Simulation summary

DFT (PBEsol) predicts that Os on Nb's site at the 1/2⟨111⟩ screw dislocation in Nb (Im-3m) (Burgers vector 1/2⟨111⟩, line along ⟨111⟩, one defect per 8.5 Å of line) has a shortest interatomic distance to Os in the bulk crystal of 2.78 Å and a Löwdin charge of Os in the bulk of 0.20 e.